First-principles data

wurtzite GaN (P6_3mc), magnesium dopant on a gallium site next to a zinc dopant on a gallium site (MgGa–ZnGa), charge 0, spin 1, about Cs symmetry, nucleus: Ga with 4 N at 1.94 to 1.95 Å, 4.91 Å from the atom with the most spin, mean of 2 alike by DD-PBE0 on HSE06 geometries (remark: probably depends on the cell's size; the isotropic part lacks core polarization) → ⁶⁹Ga isotropic hyperfine coupling -20.9 MHz, ⁶⁹Ga anisotropic hyperfine parameter b (A∥ = a + 2b) 1.14 MHz
monoclinic Ga2O3, magnesium dopant on a gallium site next to a zinc dopant on a gallium site (MgGa–ZnGa), charge 0, spin 1, on the Ga site with 4 O at a mean 1.84 Å and the Ga site with 6 O at a mean 2.00 Å, about C1 symmetry, nucleus: Ga with 4 O at 1.81 to 1.90 Å, 4.81 Å from the atom with the most spin by r²SCAN on HSE06 geometries (remark: the ground state is unsure; the isotropic part lacks core polarization; in a test radical the isotropic part was over 25% off the all-electron value) → ⁶⁹Ga isotropic hyperfine coupling -34.0 MHz, ⁶⁹Ga anisotropic hyperfine parameter b (A∥ = a + 2b) -0.59 MHz